Simulation summary

We ran DFT-PBEsol on ordered Zn0.25Cd0.75Se0.5Te0.5 (No. 35) and found that its V/N is 29 A^3/atom.
When Ta2ZnAl (No. 139) is calculated with DFT-HSE06, the calculated bandgap energy is 0.0 eV.
We ran DFT-r2SCAN on BaCu2Ni (No. 160) (on the lattice of BaIr2Ni) and found that its mean NN distance is 2.621 Å and its average distance from the Cu site to its 6 nearest neighbors is 2.518 Å.
When Sc4SnN2Se (No. 187) (on the lattice of Sc4SnC2Se) is calculated with HISS, the average DOS within approximately ±0.2 eV of the Fermi level is 0.304 states/eV per atom.